With optB86b-vdW, we obtain for SrCu2Sb2 (#129) a density of electronic states g(E) within roughly 0.2 eV on either side of the Fermi level of 0.326 states/eV per atom.
With DFT (PBE), we obtain for the YMnAs2(100) surface (#129) (d_slab = 7.7 Å) a density of electronic states g(E) within roughly 0.2 eV on either side of the Fermi level of 0.580 states/eV per atom, a spin polarisation near the Fermi level of 0.77 % and a highest spin moment of any atom of 2.654 μ_B.
Calculations on the Ta2C(11-20) surface (#166) (d_slab = 4.6 Å) with DFT (PBEsol) yield a density of electronic states g(E) within roughly 0.2 eV on either side of the Fermi level of 0.774 states/eV per atom.
Calculations on the Ta2Nb2C3(11-20) surface (#160) (d_slab = 6.2 Å) with DFT (PBEsol) yield a density of electronic states g(E) within roughly 0.2 eV on either side of the Fermi level of 0.715 states/eV per atom.
Calculations on the ordered TiSi0.5Ge0.5(100) surface (#31) (d_slab = 3.7 Å) with BLYP yield a density of electronic states g(E) within roughly 0.2 eV on either side of the Fermi level of 1.134 states/eV per atom.
With DFT (PBE), we obtain for the Hf3ZrCN(010) surface (#38) (d_slab = 3.8 Å) a density of electronic states g(E) within roughly 0.2 eV on either side of the Fermi level of 0.944 states/eV per atom.
Calculations on the CoFe(11-20) surface (#166) (d_slab = 5.1 Å) with DFT (PBE) yield a density of electronic states g(E) within roughly 0.2 eV on either side of the Fermi level of 1.177 states/eV per atom, a spin polarisation near the Fermi level of -69.29 % and a highest spin moment of any atom of 2.928 μ_B.
With r2SCAN meta-GGA, we obtain for the SrFe2As2(101) surface (#139) (d_slab = 7.5 Å) (remark: doubtful) a density of electronic states g(E) within roughly 0.2 eV on either side of the Fermi level of 0.780 states/eV per atom.
With DFT (PBE), we obtain for the Ag2F(10-10) surface (#164) (d_slab = 10.0 Å) a density of electronic states g(E) within roughly 0.2 eV on either side of the Fermi level of 0.101 states/eV per atom.
Calculations on a (111) film of Au (~12 Å thick, outermost Au replaced by Cu) with DFT (PBE) yield a density of electronic states g(E) within roughly 0.2 eV on either side of the Fermi level of 0.328 states/eV per atom.
Calculations on Zr2N (#136) with r2SCAN+rVV10 yield a density of electronic states g(E) within roughly 0.2 eV on either side of the Fermi level of 0.443 states/eV per atom.
Calculations on AgCu (#129) with DFT (PBEsol) yield a density of electronic states g(E) within roughly 0.2 eV on either side of the Fermi level of 0.280 states/eV per atom and an avg. Fermi velocity v_F of 10.93 10⁵ m/s.
With rev-vdW-DF2, we obtain for a sheet of HfSTe (#156) (3L) a density of electronic states g(E) within roughly 0.2 eV on either side of the Fermi level of 0.164 states/eV per atom.
Calculations on the NiAl2(001) surface (#71) (d_slab = 4.0 Å) with DFT (PBE) yield a density of electronic states g(E) within roughly 0.2 eV on either side of the Fermi level of 0.796 states/eV per atom.
With DFT (PBE), we obtain for CsCl-type CoSi (#221) a density of electronic states g(E) within roughly 0.2 eV on either side of the Fermi level of 0.830 states/eV per atom, an avg. Fermi velocity v_F of 2.490 10⁵ m/s, a spin polarisation near the Fermi level of -57.83 % and a highest spin moment of any atom of 0.603 μ_B.
With DFT (PBEsol), we obtain for the NbMo5(010) surface (#65) (d_slab = 6.7 Å) a density of electronic states g(E) within roughly 0.2 eV on either side of the Fermi level of 0.961 states/eV per atom.
Calculations on Fe (#225) with DFT (PBE) (remark: doubtful) yield a density of electronic states g(E) within roughly 0.2 eV on either side of the Fermi level of 1.609 states/eV per atom and an avg. Fermi velocity v_F of 3.763 10⁵ m/s.
With DFT-LDA, we obtain for the LuAl3(0001) surface (#194) (d_slab = 9.2 Å) a density of electronic states g(E) within roughly 0.2 eV on either side of the Fermi level of 0.688 states/eV per atom.
Calculations on the RuO2(001) surface (#136) (d_slab = 10.8 Å) with DFT (PBE) yield a density of electronic states g(E) within roughly 0.2 eV on either side of the Fermi level of 0.431 states/eV per atom.
Calculations on the Cu3Au-type PtNi3(111) surface (d_slab = 8.3 Å) with DFT-LDA yield a density of electronic states g(E) within roughly 0.2 eV on either side of the Fermi level of 1.723 states/eV per atom, a spin polarisation near the Fermi level of -67.32 % and a highest spin moment of any atom of 0.728 μ_B.
With DFT (PBEsol), we obtain for rutile VO2 a density of electronic states g(E) within roughly 0.2 eV on either side of the Fermi level of 0.775 states/eV per atom.
With r2SCAN meta-GGA, we obtain for WCr2P3 (#187) a density of electronic states g(E) within roughly 0.2 eV on either side of the Fermi level of 0.519 states/eV per atom.
With DFT (PBEsol), we obtain for CaMnFeP2 (#119) a density of electronic states g(E) within roughly 0.2 eV on either side of the Fermi level of 0.875 states/eV per atom.
Calculations on a sheet of HfPtS2Te2 (#6) (2L) with RPBE yield a density of electronic states g(E) within roughly 0.2 eV on either side of the Fermi level of 0.234 states/eV per atom.